Calculated properties

Crystal; Space group; Functional; Bulk modulus B_0 [GPa]
monoclinic As1 Ba4 Br2 Sb1; P2/m; DFT-PBEsol; 25
tetragonal ordered Cs0.5K0.5InPb; P4mm; DFT-HSE06; 13
triclinic As2 Cd1 Cu1 Hg1 O8; P1; SevenNet-l3i5 (machine-learned potential); 50
cubic In1 O1 Sn3; Pm-3m; DFT-PBEsol; 64